Simulation summary

ruthenium palladium iridium silicide (Ru2PdIrSi2) (No. 187) by PBE -> volume 13.8 Å³/atom